Computed values

Within HSE06 on r²SCAN geometries, a Ga atom (bonded to 5 O; to 4 O without the defect; 3.44 Å from the defect) at an O vacancy (charge +2; the missing O was bonded to 2 In and 2 Zn; nearest metals Zn at 1.8 Å, Zn at 2.0 Å, In at 2.4 Å, In at 2.4 Å and Ga at 3.1 Å) in amorphous In-Ga-Zn oxide (In:Ga:Zn = 5:1:3) (remark: such values missed their lab check; a learned potential made the glass; includes a lasting rearrangement of the glass) is found to have a ⁷¹Ga quadrupole coupling C_Q (eQV_zz/h) of 13.1 MHz.

An O atom (bonded to 1 In, 1 Ga and 2 Zn; 2.50 Å from the defect) at an O vacancy with one H 2.4 Å away (charge -1; as H on metal; the missing O was bonded to 2 Ga and 1 Zn; the metals nearest to the vacant site are Zn at 1.4 Å, Ga at 1.4 Å, Ga at 2.0 Å, Zn at 3.4 Å and Zn at 3.7 Å) in amorphous InGaZnO4 (cooled at 3 K/ps) was studied in r2SCAN (remark: not checked against measurements; a learned potential made the glass; it may ionize in a larger cell; metals trap two of the electrons, and in HSE06 such forms are almost never as stable as charge +1; without the cell's charged background, about 0.2 eV higher per unit of positive charge; with the core hole its sign may differ), where its initial-state O 1s core-level shift (CLS) from the mean O binding energy in the defect-free film equals -0.04 eV and its ΔE$_{B}$(O 1s, initial state) with respect to the same site in the defect-free cell equals -0.45 eV.

Within r²SCAN-D4//ωB97X-D3(BJ), the reactant complex of the gas-phase abstraction Ru(EtCp)2 + F → Ru(cyclo[C(CHCH3)CHCHCHCH])(EtCp) + HF (multiplicity = 2) (remark: not checked against measurements) is found to have an enthalpy at 298 K with respect to the infinitely separated reactants of -202.6 kJ mol⁻¹.

Cu$_{\mathrm{La}}$ in hexagonal La$_{2}$O$_{3}$ (total spin moment of 2 μB in the +2 charge state and 1 μB in the +1 charge state) was studied in HISS + one-dimensional multiphonon theory with HSE06 coupling (remark: it has rearranged away from the named sites; the same atoms are lower as another defect; the host also self-traps holes; such values missed their lab check badly, and real capture can be far faster), where its hole capture cross section by direct multiphonon emission at 300 K for the defect in charge state +1 equals 7.9e-17 cm².

A random distribution of Rh on the Al sublattice of Al [Fm$\bar{3}$m] (defect-to-lattice-site ratio 12.0:100) was studied in PBEsol, where its typical d$_{NN}$(Rh–Rh) equals 3.08 Å, its typical interatomic distance from rhodium to the closest aluminum atom equals 2.63 Å and its typical d$_{NN}$(Al–Al) equals 2.72 Å.

Within r2SCAN, an O atom (bonded to 4 In; 3.71 Å from the defect) at interstitial H (charge -1; as H on metal; nearest metals In at 1.8 Å, In at 2.3 Å, In at 2.4 Å, In at 3.6 Å and In at 3.7 Å) in a-InZnO (In:Zn = 5:1) (remark: not checked against measurements; a learned potential made the glass; usually not the lowest form at this charge; includes a lasting rearrangement of the glass; without the cell's charged background, about 0.2 eV higher per unit of positive charge; with the core hole its sign may differ) is found to have an initial-state O 1s core-level shift (CLS) from the mean O binding energy in the defect-free film of 0.25 eV and a ΔE$_{B}$(O 1s, initial state) with respect to the same site in the defect-free cell of 0.26 eV.

V segregated to the coincidence interface between Mo(001) and TiN(001) (most compressed Mo site substituted (one solute per 0.79 nm²), 8:9 commensurate cells, misorientation 45°, TiN strains -0.7% and -0.7%) was studied in r2SCAN (remark: not checked against measurements; an idealized interface, with no sites tried inside the TiN), where its segregation energy relative to a substitutional site in bulk Mo (negative = favorable segregation) equals -0.21 eV.

Within rev-vdW-DF2//r²SCAN+rVV10, the reaction O-AlMeCl* + H2O → O-AlMe(OH)* + HCl (co-reactant's ligand exchange; following O-H* + AlMe2Cl → O-AlMeCl* + CH4; the grafted Al is bonded to one O and one OH of the surface) on (101) face of α-cristobalite (SiO$_{2}$) bearing 4.9 single silanols (≡Si–OH) per square nanometre (A$_{cell}$ = 1.63 nm²) (remark: r2SCAN+rVV10 missed its lab check on barriers; a higher saddle may lie on the way) is found to have a transition-state energy above the adsorbed reactants of 1.25 eV, a relative energy of the TS (separated reactants = 0) of 0.22 eV and a reverse activation barrier from an intermediate of 0.41 eV.

Within DD-r²SCAN, the H$_{\mathrm{i}}$–O$_{\mathrm{i}}$ pair in β-Ga$_{2}$O$_{3}$ [C2/m] (total magnetization (μB): 1 for q = 0, 0 for q = -1, metastable minimum for q = 0) (remark: one charge is never the lowest (negative U); the carrier changes its orbital on the way; the host also self-traps holes; such barriers missed their lab check, and real ones can be far lower) is found to have a hole capture barrier from Marcus theory (initial charge state -1) of 0.01 eV.

Within LAK on r²SCAN geometries, an O atom (bonded to 1 In and 2 Ga; 2.72 Å from the defect) at an O vacancy holding one H (charge -1; as H on metal; the missing O was bonded to 1 In and 2 Ga; nearest metals Ga at 1.8 Å, Ga at 2.0 Å, In at 2.5 Å, Zn at 3.3 Å and Ga at 3.4 Å) in amorphous oxide with a metal composition of In:Ga:Zn = 1:4:1 (remark: such values missed their lab check; a learned potential made the glass; it may ionize in a larger cell; metals trap two of the electrons, and in HSE06 such forms are almost never as stable as charge +1) is found to have a ¹⁷O quadrupolar coupling constant C_Q of 4.76 MHz.

Within PW6B95-D3(BJ)//ωB97X-D3(BJ), the gas-phase formation of RuBrCl3 and HCl from RuCl4 and HBr by protonolysis (remark: the same calculation in ωB97M-V missed its lab check on transition metals' reaction enthalpies; a ground state's spin is unsure) is found to have a Δ$_{r}$H(298 K) of -20.8 kJ mol⁻¹.

Within HSE06 ΔSCF on r²SCAN+rVV10 geometries, a C atom (in CH3; bonded to 3 H, and to Si of the surface) of reacted SiHMe3 (split into C2H7Si (on N and Si) and CH3 (on Si)) on bare (0001) β-Si$_{3}$N$_{4}$ (areal coverage of 0.67 per square nanometer) (remark: not checked against measurements; the surface is metastable, as it has a lower form; other products may be lower) is found to have a core-level C 1s binding-energy shift (relative to C bonded to 3 H and Si in gaseous SiHMe3) of -0.69 eV.

Within r²SCAN ΔSCF, the Ga$_{\mathrm{Sb}}$–V$_{\mathrm{Sb}}$ pair in GaSb-I (charge -1, atom: Ga with 4 Ga at 2.41 to 2.47 Å, part of the defect) (remark: such values missed their lab check, which had only other elements; one k-point can split like atoms by about 0.3 eV) is found to have a Ga 2p core-level binding energy shift from the defect-free crystal of -1.34 eV, an initial-state Ga 2p binding-energy shift with respect to the pristine crystal of -1.11 eV and a final-state contribution to the Ga 2p core-level shift relative to the perfect crystal of -0.23 eV.

Within rev-vdW-DF2, the reaction IrCp(CO)2* → IrCp(CO)* + CO* on Ir(211) precovered with 5.5 H per nm² (slab cell with a surface area of 1.82 nm²) (remark: this method missed its lab check on clean surfaces' barriers; an adsorbate's ring lies on the surface, and has nearly left its metal) is found to have an activation energy from the adsorbed reactant of 0.07 eV.

out-diffusion of fluorine at the Al-terminated (001) surface of θ-CuAl$_{2}$ (adsorbed fluorine at 9.6 atoms per nm² (7 per cell), only the most loosely bound atom below the surface, moving from its most favorable site between 2.15 and 5 Å deep to the most favorable one at most 2.15 Å deep) was studied in BEEF-vdW + harmonic transition-state theory on rescaled rev-vdW-DF2 geometries and vibrations (remark: not checked against measurements; the layer reconstructs the surface, and other reconstructions may be lower; a whole plane shifted sideways, so it may depend on the slab's size; the saddle leads to a state with a displaced host atom), where its base-10 logarithm of the rate constant in s⁻¹ at 200 °C equals 8.4, its base-10 logarithm of the rate constant in s⁻¹ at 300 °C equals 9.1 and its base-10 logarithm of the rate constant in s⁻¹ at 400 °C equals 9.7.

The Ga$_{\mathrm{Si}}$–F$_{\mathrm{i}}$ pair in 4H-SiC (4H polytype, charge -1, spin 1/2, on the hexagonal site of Si, about C1 symmetry, nucleus: C with 3 Si at 1.83 to 1.89 Å, with the most spin) was studied in DD-PBE0 on HSE06 geometries (remark: this charge is never the stable one), where its isotropic ¹³C hyperfine coupling constant equals 54.8 MHz, its ¹³C anisotropic hyperfine parameter b (A∥ = a + 2b) equals 55.3 MHz and its atomic spin population (Voronoi partitioning) equals 0.594 electrons.

Within HSE06 on r²SCAN geometries, an O atom (bonded to 3 In and 1 Zn; 3.34 Å from the defect) at interstitial H (charge -1; as a hydroxyl; nearest metals Zn at 2.4 Å, Ga at 2.4 Å, Ga at 2.5 Å, Ga at 2.7 Å and In at 2.9 Å) in amorphous oxide with a metal composition of In:Ga:Zn = 3:2:1 (remark: such values missed their lab check; a learned potential made the glass; metals trap two of the electrons, and in HSE06 such forms are almost never as stable as charge +1; includes a lasting rearrangement of the glass) is found to have a ¹⁷O quadrupolar coupling constant C_Q of 1.85 MHz.

Within r²SCAN on r²SCAN+rVV10 geometries, a surface Rh atom (bonded to 9 Rh, and to Ga of the adsorbate; level with the adsorbate-free surface's top heavy atom; one of 2 alike) beside reacted GaCl3 (split into ClGa (on Rh) and 2 × Cl (on Rh)) on clean (111) surface of rhodium (areal coverage of 1.01 per square nanometer) (remark: other products may be lower) is found to have a ground-state q$_{Bader}$(Rh) of -0.17 e, a Bader atomic charge q(Rh) in the core-hole final state, hole charge counted of -0.26 e and a peak-to-peak variation of the initial-state rhodium 3d5/2 shift among like atoms of 0.10 eV.

The B$_{\mathrm{Al}}$–Ga$_{\mathrm{Al}}$ pair in wurtzite AlN [P6$_{3}$mc] (charge +1, spin 1/2, about C1 symmetry, nucleus: Al with 4 N at 1.86 to 1.88 Å, 1.88 Å from the atom with the most spin, the lower in isotropic coupling's size of 2 such) was studied in DD-PBE0 on HSE06 geometries, where its atomic spin population (Voronoi partitioning) equals 0.000 electrons.

Within r²SCAN on r²SCAN+rVV10 geometries, a surface C atom (bonded to 3 C, and to O of the adsorbate; 0.1 Å above the adsorbate-free surface's top heavy atom) beside reacted H2O (split into OH (on C) and H (on C)) on unpassivated diamond (100) 2×1 with symmetric dimers (areal coverage of 0.99 per square nanometer) (remark: other products may be lower) is found to have a ground-state q$_{Bader}$(C) of 0.61 e and a Bader atomic charge q(C) in the core-hole final state, hole charge counted of -0.40 e.

Randomly placed Ru atoms on Al sites in Ru2Al3 [I4/mmm] (3.0 per 100 lattice sites, or 5% of the Al sites, begun with parallel moments, atoms at rest, averaged over directions) was studied in PBEsol + Kubo-Greenwood (remark: over 15% unsure, as the sampled cells differ; relaxed without spin), where its single-spin-channel residual resistivity ρ$_{0}$ (spin parallel to the initial magnetisation) equals 240 uOhm cm and its spin-down residual resistivity (spin antiparallel to the initial moments) equals 230 uOhm cm.

Within rev-vdW-DF2, the reaction NH3* → NH2* + H* on Al/Co-terminated CoAl(110) precovered with 6.6 Al(CH3) per nm² (0.91 nm² cell) (remark: this method missed its lab check on clean surfaces' barriers; the layer rearranges into a higher form than its reference, and a lower one may exist) is found to have an activation energy from the adsorbed reactant of 1.13 eV, a reverse activation barrier from the separately adsorbed products of 1.13 eV, a saddle-point energy with respect to the gaseous reactant of 0.77 eV and a TS energy shift, covered minus clean surface, gas-referenced of 0.80 eV.

gas-phase ligand exchange between Rh(CH$_{3}$)F$_{5}$ and Al(CH$_{3}$)$_{3}$ to form Rh(CH$_{3}$)$_{2}$F$_{4}$ and Al(CH$_{3}$)$_{2}$F was studied in PW6B95-D3(BJ)//ωB97X-D3(BJ) (remark: not checked against measurements; a species has a lower, rearranged form; a far lower saddle may exist; a species is a high-lying quartet, not what would really form), where its enthalpy of TS 2 of 2 at 298 K relative to the separated reactants, quartet surface equals -380.5 kJ mol⁻¹.

C on O's site with added H near the interface of amorphous Al2O3 on β-Ga2O3(-201) (β-Ga$_{2}$O$_{3}$, d = 0.8 Å from interface 1) was studied in r2SCAN (remark: one site in one model; the passivant doesn't stay bonded at the defect; the same calculation in HSE06 missed its lab check), where its (+1/-1) CTL referenced to the VBM of β-Ga$_{2}$O$_{3}$ equals 1.83 eV.

Within r²SCAN with half a core hole, an O atom (neighbours Ga at 1.79 Å (which has 4 O), Zn at 1.92 Å (3 O), Zn at 1.93 Å (4 O); 2.71 Å from the defect) at an O vacancy (charge 0; the missing O was bonded to 1 Ga and 2 Zn; nearest metals Ga at 1.6 Å, Zn at 1.6 Å, Zn at 1.7 Å, Zn at 3.2 Å and Ga at 3.3 Å) in a-GaZnO (Ga:Zn = 1:5) (spectral broadening 1 eV, measured ZnO peak used as the energy calibration standard) (remark: such values missed their lab check; a learned potential made the glass) is found to have a photon energy at which the O K-edge absorption cross section first reaches 0.25 Mb of 531.93 eV, a centroid energy of the O K-edge absorption spectrum between 528 and 548 eV of 538.90 eV, an O K-edge XANES peak energy (peak 1 of 2) of 536.7 eV and a position of the 2nd of 2 oxygen K-edge absorption peaks of 541.4 eV.

the reaction SiHCl3* → SiCl3* + H* on Si-terminated Mo3Si(110) precovered with 11.8 N per nm² (1.35 nm² cell) was studied in r²SCAN+rVV10//rev-vdW-DF2 (remark: the same calculation in rev-vdW-DF2 missed its lab check on clean surfaces' barriers; the surface itself rearranges; the layer rearranges into a lower form than its reference; the layer has a lower arrangement that the search missed; counts from the reactant's rearranged layer; may include a further rebuilding of the surface), where its activation energy from the adsorbed reactant equals 0.57 eV.

Within LAK on r²SCAN geometries, Si$_{3}$Ge (space group P-4m2) in which Tl replaces 2.08% of the Si atoms (7.5×10²⁰ cm⁻³) (long-range-ordered alloy, q = 0 dopant with periodic images, nearest neighbors 2 Si and 2 Ge, r2SCAN lattice of the undoped host, site point group mm2, no SOC) (remark: not checked against measurements; another form is close in energy, and other methods may prefer it) is found to have an ε$_{v}$ − ε$_{F}$ for the undoped host with a jellium background at matched hole concentration of 0.278 eV.

a bilayer of PtSSe (S-Pt-Se from the bottom) in AbC BcA stacking (atomic planes listed from the bottom, A/B/C for anions and a/b/c for cations) was studied in rev-vdW-DF2 (remark: not checked against measurements), where its electrostatic potential of the top vacuum region relative to the bottom one equals 1207.1 mV, its interlayer C-mode frequency (rigid-layer approximation) equals 12.6 1/cm and its out-of-plane rigid-layer mode frequency equals 28.5 1/cm.

Within r2SCAN, an O atom (bonded to 1 Ga and 2 Zn; to 1 In, 1 Ga and 2 Zn without the defect; 3.04 Å from the defect) at an O vacancy holding one H (charge -1; as H on metal; the missing O was bonded to 1 In, 1 Ga and 2 Zn; nearest metals Zn at 1.9 Å, Zn at 2.0 Å, Ga at 2.0 Å, In at 2.2 Å and Zn at 2.8 Å) in amorphous oxide with a metal composition of In:Ga:Zn = 1:3:6 (remark: such values missed their lab check; a learned potential made the glass; it may ionize in a larger cell; metals trap two of the electrons, and in HSE06 such forms are almost never as stable as charge +1) is found to have a ¹⁷O quadrupolar coupling constant C_Q of 5.06 MHz and an EFG asymmetry parameter η of 0.50.

Within r²SCAN on HSE06 geometries, Ca on Y's site next to a vacancy of O in cubic Y2O3 [Ia-3] (charge 0, spin 1/2, on the Y site with 6 O at a mean 2.28 Å, about C1 symmetry, nucleus: Y with 5 O at 2.22 to 2.30 Å, with the most spin) is found to have an atomic spin population (Voronoi partitioning) of 0.227 electrons.

The band of the Ge-P stretch of PH2 bonded to Ge (one mode per cell) at the reacting site after the step PH3(g) → PH2* + H* (at two bonded surface atoms (bare Ge and bare Ge)) on otherwise hydrogen-covered germanium (110) face (1.4 nm² per periodic cell) was studied in rev-vdW-DF2 (remark: the product may have lower forms), where its harmonic frequency equals 321 1/cm.

Within r²SCAN-D4/SMD//B3LYP-D4, the aqueous cleavage of the Si-Si bond of Si(SiH3)2(OH)-SiH3 (a cluster model of silicon) by OH⁻ (2 further explicit waters, etchant at 1 mol/L, associative path) (remark: this method missed its lab check) is found to have a G$_{rel}$ of the product complex (25 °C, reference: infinitely separated reactants) of -98.0 kJ mol⁻¹.